Computed values

Formula & Space group & Case & Theory & Remark & Result \\
\hline
tetragonal ordered NiGa0.8Al0.2 & P4/mmm & (1 1 0)-oriented surface, 8.2 Å film & DFT-LDA & doubtful: it includes the strain energy of another functional's geometry & surface formation energy 1.56 J m⁻² \\
triclinic Co3Cu3Al8 intermetallic & P-1 & - & HSE06 hybrid DFT & - & density of states N(E) averaged over approximately E_F ± 0.4 eV 0.251 states/eV per atom \\